Simulation summary

1. V_O near the a-HfO2/a-InGa3Zn2O8 interface, d = 5.0 Å from interface 2 into a-InGa3Zn2O8, first shell 2 Ga / 1 In: hybrid DFT (HSE06) (remark: one site in one model; a metastable level; the glass itself may hold the carrier; includes a wider rearrangement of the stack; this method missed its lab check; includes rebonding) vertical transition level relative to the a-InGa3Zn2O8 valence band maximum, q = +1 → 0 3.48 eV, reorganisation energy released in charge state 0 after vertical charge transition from +1 1.52 eV, vertical transition level relative to the a-InGa3Zn2O8 valence band maximum, q = 0 → +1 0.34 eV, reorganisation energy released in charge state +1 after vertical charge transition from 0 1.62 eV, configuration coordinate displacement ΔQ for the +1/0 transition 21.7 amu^½ Å
2. V_O near the a-Al2O3/a-InGa3Zn2O8 interface, d = 5.0 Å from interface 1 into a-InGa3Zn2O8, first shell 2 Ga / 2 Zn: hybrid DFT (HSE06) (remark: one site in one model; a metastable level; the glass itself may hold the carrier; includes a wider rearrangement of the stack; this method missed its lab check; includes rebonding) vertical transition level relative to the a-InGa3Zn2O8 valence band maximum, q = +1 → 0 3.18 eV, reorganisation energy released in charge state 0 after vertical charge transition from +1 1.12 eV, vertical transition level relative to the a-InGa3Zn2O8 valence band maximum, q = 0 → +1 0.67 eV, reorganisation energy released in charge state +1 after vertical charge transition from 0 1.39 eV, configuration coordinate displacement ΔQ for the +1/0 transition 6.5 amu^½ Å